Calculated properties

We ran r2SCAN on a regular Si-O bond near the interface of SiO2 on Si0.75Ge0.25(001) strained to Si (0.6 Å into the Si0.75Ge0.25 from interface 1, total charge 0, reaction: Si-O + H2 → Si-H + H-O) (remark: one path at one site in one model; the reactants have a lower arrangement; only H's modes are counted; not checked against measurements) and found that its vibrational zero-point term in the forward activation barrier for ¹H is -0.009 eV, its ZPE correction to the forward barrier (D) is -0.006 eV, its zero-point vibrational energy correction to the reverse activation barrier, ordinary hydrogen (¹H) is -0.144 eV, its zero-point shift of the backward barrier, ²H is -0.102 eV, its ZPE correction to the reaction energy (H) is 0.135 eV and its ZPE(final state) − ZPE(initial state), D isotope is 0.096 eV. When an O atom (bonded to 1 In and 3 Zn; 3.10 Å from the defect) at interstitial H (charge -1; as H on metal; nearest metals Zn at 1.6 Å, Zn at 1.7 Å, In at 3.3 Å, Zn at 3.4 Å and Zn at 3.4 Å) in amorphous InGaZnO$_4$ with a low mass density of 5.24 g cm⁻³ is calculated with LAK on r2SCAN geometries (remark: such values missed their lab check; a learned potential made the glass; usually not the lowest form at this charge), the C_Q (e²qQ/h) of ¹⁷O is 2.79 MHz. We ran r2SCAN on an In atom (with a share of the trapped electrons; neighbours O at 2.18, 2.19, 2.22, 2.23 and 2.37 Å; nearest metal In at 2.79 Å; 2.87 Å from the defect) at interstitial H (charge -1; as a hydroxyl; nearest metals Zn at 2.4 Å, Zn at 2.5 Å, In at 2.8 Å, In at 2.9 Å and In at 2.9 Å) in amorphous phase of In-Ga-Zn-O with 2:2:1 cation stoichiometry (remark: a learned potential made the glass; metals trap two of the electrons, and in HSE06 such forms are almost never as stable as charge +1; includes a lasting rearrangement of the glass) and found that its defect-induced increase in the s-electron population of the atom's sphere is 0.05. We ran transition-state theory on HSE06-D3(BJ)//r2SCAN+rVV10 on HfCl4 adsorbed on a full inhibitor layer of iodoethane (bound by EtI → C2H5* + I*; 1.7 per nm²), less one molecule per cell, on a-HfO$_2$ with an OH site density of 6.7 sites/nm² (1.19 nm² cell) (remark: not checked against measurements; one patch of a glass that a learned potential made; with estimated vibrations) and found that its Arrhenius E$_a$ for molecular desorption at 250 °C is 2.72 eV, its log10(k$_{des}$/s⁻¹) for molecular desorption at 150 °C is -14.3, its log10(k$_{des}$/s⁻¹) for molecular desorption at 250 °C is -8.0 and its log10(k$_{des}$/s⁻¹) for molecular desorption at 350 °C is -3.9. We ran r2SCAN on C at a Σ = 19 (116)[1-10] symmetric tilt GB in body-centred cubic Mo (most stable interstitial site, one solute atom per 0.61 nm²) (remark: this method missed its lab check) and found that its solute binding energy relative to an interstitial site in bulk Mo, negative if bound is -2.50 eV. When substitutional germanium on the nitrogen site in wurtzite AlN (in its lowest form at each charge) is calculated with HSE06 (remark: not checked against measurements), the E(+1/0) - E$_{VBM}$ is 2.33 eV, the dε(+1/0)/dP, referenced to the VBM is 9 meV/GPa and the pressure coefficient of the (+1/0) transition level relative to the conduction band, as depth below the CBM is 35 meV/GPa. When the reaction Si-O + HBr → Si-Br + H-O of one molecule with one Si-O bond in amorphous SiO2 (at one 1.62 Å bond picked for a low product, with the attacked Si bonded to 4 O, and the leaving O to 2 Si at an angle of 143° to the bond) is calculated with r2SCAN+rVV10 (remark: not checked against measurements; a learned potential made the glass), the energy of the molecular precursor state relative to the gas-phase molecule plus the empty glass is -0.34 eV. When the reaction Si-H + H2O → Si-OH + H2 of one molecule with one Si-H bond in hydrogenated amorphous silicon carbide (SiC:H) with 42% H (modelled as Si40C44H60) (at one 1.48 Å bond picked as typical, with the attacked Si bonded to H at 1.48, C at 1.85, C at 1.87 and C at 1.89 Å, and the leaving H to 1 Si, with the molecule beside it, before it reacts) is calculated with r2SCAN+rVV10 (remark: the glass is a bond-switching model), the distance of the departing hydrogen atom from the attacked silicon atom is 1.48 Å, the Si(attacked)–O(molecule) distance is 5.40 Å, the O(molecule)–H(transferred) distance is 0.97 Å and the H(leaving)–H(transferred) distance is 4.02 Å. When an ordered monolayer of the thiol C11H24OS (R-SH → RS* + ½ H2, R = 11-hydroxyundecyl) on bare TiN(100) is calculated with optB88-vdW on rev-vdW-DF2 geometries (remark: this kind of calculation missed its lab check), the most stable coverage by energy per molecule (among 3.2, 3.74 and 4.48) is 4.48 molecules/nm². When the reaction between Al(CH$_3$)$_2$Cl and Ni(tmeda)Cl$_2$ giving Al(CH$_3$)$_2$Cl$_2$ and Ni(tmeda)Cl on the Al/Ni-terminated (110) facet of NiAl (all species adsorbed) (tmeda: tetramethylethylenediamine) is calculated with r2SCAN+rVV10//rev-vdW-DF2 (remark: the same calculation in rev-vdW-DF2 missed its lab check; the path may rise further; only an estimate, as no saddle converged; further bonds break past the saddle), the E$_{act}$ vs. separately adsorbed reactants is 0.47 eV. We ran rev-vdW-DF2//r2SCAN+rVV10 on bis(cyclopentadienyl)dihydridomolybdenum adsorbed on amorphous Si3N4 with 4.3 NH2 and 4.3 NH per nm² (1.16 nm² cell) (remark: not checked against measurements; one patch of a glass that a learned potential made; the slab has a lower form) and found that its molecular E$_{ads}$, negative for exothermic adsorption is -0.76 eV. When Rh$_3$In$_2$S$_2$ (R-3m, rhombohedral) (r2SCAN structure) is calculated with PBEsol, the areal ballistic conductance for transport normal to the (0001) plane is 0.379 ×10¹⁵ S/m², the areal ballistic conductance for transport normal to the (10-10) plane is 0.360 ×10¹⁵ S/m², the areal ballistic conductance for transport normal to the (11-20) plane is 0.357 ×10¹⁵ S/m² and the areal ballistic conductance for transport normal to the (10-11) plane is 0.383 ×10¹⁵ S/m². When the first intermediate in the aqueous cleavage of the Si-Si bond of Si(SiH3)(OH)2-SiH3 (a cluster model of silicon) by F⁻ (3 further explicit waters, etchant at 1 mol/L, associative path; at this point: adduct) is calculated with B3LYP-D4/C-PCM, the interatomic distance r(Si-Si) for the bond to the departing group is 2.359 Å, the length of the new Si-F bond is 1.810 Å and the angle between the newly formed bond and the leaving-group bond is 86 degrees. When the Σ31 (651)[-111] symmetric tilt grain boundary in CsCl-type RhAl is calculated with PBEsol + Landauer transport (remark: the same calculation in r2SCAN missed its lab check on pure metals' clean boundaries), the specific resistance is 2.73 fΩ m², the average reflection probability R is 53.8 % and the Landauer conductance divided by cross-sectional area is 0.1970 ×10¹⁵ S/m². We ran r2SCAN on r2SCAN+rVV10 geometries on an N atom (in C4H12N2Sn; bonded to 2 C and Sn; N-C 1.44 to 1.45 Å, N-Sn 2.02 Å) of reacted Sn(NMe2)4 (split into C4H12Cl2N2Sn (with Cl2 from the slab, with no bond to the surface) and 2 × C2H6N (on Si)) on Cl–Si(100)(2×1) with one Si–Cl bond per dimer atom (coverage 0.85 per nm²) (remark: other products may be lower) and found that its Q$_{Bader}$ of N (ground state) is -1.25 e, its N Bader charge (core-hole state, incl. hole charge) is -1.19 e and its Bader electron gain ΔN of the adsorbate in response to core ionization (overestimates the transferred charge) is 0.29. When the gas-phase DEA reaction RuOBr$_4$ + e⁻ → RuOBr$_3$⁻ + Br is calculated with B2GP-PLYP-D3(BJ)//ωB97X-D3(BJ) (remark: not checked against measurements), the minimum energy thermochemically required for the reaction at 0 K is -2.08 eV. When an isolated pair of neutral N and Rh atoms (lowest electronic state found, head-on collision, by centre-of-mass energy) is calculated with scalar-relativistic CCSD(T) (remark: not checked against measurements), the distance of closest approach r$_0$ at E = 1000 eV is 0.4269 Å and the distance of closest approach r$_0$ at E = 3000 eV is 0.2773 Å. When AlCl₃* on m-ZrO₂(001) fluorinated with 7.5 bridging F per nm² (coverage 0.93 per nm², intact) is calculated with rev-vdW-DF2//r2SCAN+rVV10 (remark: not checked against measurements; counts from the monomer, though the vapour can be largely dimers), the E$_{ad}$ (negative values indicate attraction to the surface) is -1.94 eV. We ran vdW-DF2 on HCHO adsorbed on Ir(111), with a quarter layer of O in fcc hollows (2×2) (coverage 0.98 per nm², reacted: split into CHO (on Ir and O) and H (on Ir), 1 C-H bond opened) (remark: not checked against measurements; other products may be lower) and found that its adsorption energy with surface reaction, referenced to the gas-phase molecule (exothermic negative) is -1.45 eV. We ran LAK ΔSCF on r2SCAN geometries on the amorphous phase of In-Ga-Zn-O with 3:1:1 cation stoichiometry (defect-free, quenched sample 4) (remark: such values missed their lab check; a learned potential made the glass) and found that its avg. O 1s − In 3d BE separation shift (sample minus In$_2$O$_3$ crystal) is 0.04 eV, its change in the site-averaged binding-energy spacing ΔE$_B$(O 1s − Ga 2p) on going from crystalline β-Ga$_2$O$_3$ to the sample is -0.43 eV and its avg. O 1s − Zn 2p BE separation shift (sample minus ZnO crystal) is -0.38 eV. When electron-impact cracking of MoO$_2$(OH) gas to MoO$_2$⁺ + OH + 2e⁻ is calculated with B2GP-PLYP-D3(BJ)//ωB97X-D3(BJ) (remark: not checked against measurements; spin-contaminated), the minimum energy thermochemically required for the reaction at 0 K is 13.51 eV. When single-layer ZrSe$_2$ stacked on polar single-layer Ga$_2$Se$_3$ with the α-In$_2$Se$_3$ structure (1×1 on 1×1 cells, the polar layer strained to fit, as the polar layer's dipole switches from away from ZrSe2 to toward it) is calculated with rev-vdW-DF2 with spin-orbit coupling (remark: not checked against measurements; rough, as the gap is nearly or fully closed), the variation of the average electric potential at the ZrSe$_2$ atomic positions, measured from the corresponding polar-layer average is 0.730 V. When a regular Al-O bond near the interface of Al2O3 on GaN(0001) (1.6 Å into the amorphous Al2O3 from interface 1, the Ga face, (0001), of GaN against Al2O3, total charge 0, reaction: among the atoms of Al-O + HF, a step that breaks O-Al, Al-O and O-Al and forms Ga-O, O-Al, O-Al, O-Al, Al-O and Al-F) is calculated with r2SCAN+rVV10 (remark: one path at one site in one model; a more direct path may be much lower; not checked against measurements), the apparent activation energy relative to the separated neutral site and gas-phase HF is 1.03 eV. We ran RPBE//rev-vdW-DF2 on the reaction SiBr* → Br* + Si* on Si-terminated TiSi(210) (axes b < c < a) (remark: not checked against measurements) and found that its ΔE$_{rxn}$ (species adsorbed separately) is -0.30 eV.